Calculated properties

According to PBEsol, rhombohedral YSc<sub>2</sub>AlN<sub>4</sub> (yttrium scandium aluminum nitride) (R-3m, no. 166) (+1.6% biaxial strain in the (10-10) plane, other dimensions held) has a lowest ω<sub>opt</sub>(Γ) (< 0 if imaginary) of 124.7 cm^-1.
At the HSE06 level, Mn2CuGe (P4/mmm) (remark: doubtful: it relaxed to a cell whose proportions differ from the given one's by over 8%) shows a lowest ω<sub>opt</sub>(Γ) (< 0 if imaginary) of 78.01 cm^-1.
At the r2SCAN level, AlB2-type ZrB2 (P6/mmm) (+6.75% shear strain between [11-20] and [1-100]) shows a lowest ω<sub>opt</sub>(Γ) (< 0 if imaginary) of 424.7 cm^-1.
At the rVV10 level, rhombohedral BiInSb<sub>2</sub>Te<sub>6</sub> (R3m, no. 160) shows a lowest ω<sub>opt</sub>(Γ) (< 0 if imaginary) of 19.26 cm^-1.
According to PBEsol, tetragonal Mg<sub>2</sub>TiRh<sub>4</sub>In intermetallic (P4/mmm, no. 123) has a lowest ω<sub>opt</sub>(Γ) (< 0 if imaginary) of 118.1 cm^-1, an ab-plane electron-phonon resistivity at 300 K of 7.447 μΩ cm, a phonon contribution to the c-axis resistivity at 300 K of 6.278 μΩ cm, an electron-phonon coupling constant λ of 0.086 and an average distance an electron travels between collisions at 300 K of 34.37 nm.
At the HSE06 level, PtPdPb4 (P4/mmm) shows a lowest ω<sub>opt</sub>(Γ) (< 0 if imaginary) of 34.05 cm^-1.
According to r2SCAN, monoclinic GaAlB<sub>2</sub>P<sub>4</sub> (Cm, no. 8) has a lowest ω<sub>opt</sub>(Γ) (< 0 if imaginary) of 110.7 cm^-1.
At the HSE06+D3 level, monoclinic RhScBr<sub>6</sub> (rhodium scandium bromide) (C2, no. 5) shows a lowest ω<sub>opt</sub>(Γ) (< 0 if imaginary) of 61.53 cm^-1.
At the HSE06 level, orthorhombic Ca<sub>2</sub>CuO<sub>3</sub> (calcium copper oxide) (Immm, no. 71) (-2% uniaxial strain along [100]) shows a lowest ω<sub>opt</sub>(Γ) (< 0 if imaginary) of 160.9 cm^-1.
At the PBEsol level, tetragonal BaTaNO<sub>2</sub> (P4mm, no. 99) shows a lowest ω<sub>opt</sub>(Γ) (< 0 if imaginary) of 123.9 cm^-1.
According to PBEsol, tetragonal CdSiP<sub>2</sub> (I-42d, no. 122) has a lowest ω<sub>opt</sub>(Γ) (< 0 if imaginary) of 63.93 cm^-1.
According to PBEsol, orthorhombic Sr<sub>3</sub>Fe<sub>2</sub>O<sub>5</sub> (strontium iron oxide) (Immm, no. 71) (at 2 GPa) (remark: doubtful) has a lowest ω<sub>opt</sub>(Γ) (< 0 if imaginary) of 95.26 cm^-1.
At the r2SCAN level, rhombohedral MgZn<sub>4</sub>SeTe<sub>4</sub> (R3m, no. 160) (at 4 GPa) shows a lowest ω<sub>opt</sub>(Γ) (< 0 if imaginary) of 24.41 cm^-1, a mean electronic dielectric constant ε<sub>∞</sub> of 6.969 and a n<sub>∞</sub> (orientational average) of 2.640.
At the r2SCAN level, trigonal Pb<sub>2</sub>ZnSe<sub>2</sub>Te (P-3m1, no. 164) shows a lowest ω<sub>opt</sub>(Γ) (< 0 if imaginary) of -47.22 cm^-1.
According to r2SCAN, cubic Na<sub>3</sub>TeF (Pm-3m, no. 221) (-2.4% biaxial strain in the (001) plane) has a lowest ω<sub>opt</sub>(Γ) (< 0 if imaginary) of 116.2 cm^-1.
At the PET-OMat-S (machine-learned potential) level, tetragonal Ti<sub>3</sub>NiRh<sub>2</sub> intermetallic (P4/mmm, no. 123) shows a lowest ω<sub>opt</sub>(Γ) (< 0 if imaginary) of 69.50 cm^-1.